Calculated properties

1. aqueous [Ce(C2H3O3)(H2O)7]²⁺ ion, dodecahedral, doublet, ligand bound by 1 carboxyl O, protonated at alcohol O; ligand, in any protonation state: glycolate: B3LYP-D4/C-PCM with no outer waters maximum harmonic frequency ω_max 3838 cm-1